Within r2SCAN+rVV10 with HSE06 band edges, the PtSeS/MoSTe vdW heterojunction (remark: unreliable, as it has next to no gap) is found to have a conduction band offset (PtSeS relative to MoSTe) of -0.997 eV.